DFT results

Formula  Space group  Functional  Density of states at the Fermi energy [per eV per atom]
La3IrPt2Zn3  P-62m  r²SCAN  0.60
Ta2NbRh  P42/mmc  r²SCAN  0.44
Sr4Pd2Ag  Cm  r²SCAN  0.38
HfVGe  P4/nmm  r²SCAN  0.40
Y2Zn2In3  Cmcm  r²SCAN  0.26
Mg3Au4In7  C2/m  r²SCAN  0.34
Zr6Co2Zn  Immm  r²SCAN  0.99
AgIBr5  P-1  r2SCAN+rVV10  0.16